Calculated properties

compound & space group & case & theory & calculated band gap [eV] \\
\hline
zirconium tin platinum selenide (ZrSn$_{2}$PtSe$_{8}$) & P2/m, no. 10 & - & LDA & 0.25 \\
barium arsenide (BaAs$_{3}$) & C2/m, no. 12 & uniaxial strain ∥ [001]: +1% & r²SCAN & 0.00 \\
Tl$_{4}$CdHgSi$_{2}$S$_{8}$ & P$\bar{4}$2m, no. 111 & - & SOGGA11-X & 3.32 \\
LaCuGa intermetallic & P6$_{3}$/mmc, no. 194 & - & GGA-PBEsol & 0.00 \\
TiSTe & I2$_{1}$2$_{1}$2$_{1}$, no. 24 & - & r²SCANh & 1.08 \\
ordered NiBr$_{0.5}$Cl$_{1.5}$ & P$\bar{1}$, no. 2 & P$\bar{1}$ ordering, 50% unlike pairs & HSE06 & 2.43 \\
K$_{2}$UO$_{4}$ (potassium monouranate) & Cmmm, no. 65 & - & HSE06 & 4.02 \\
ordered Ba$_{0.5}$Sr$_{0.5}$F & R$\bar{3}$m, no. 166 & - & HSE06 & 0.00 \\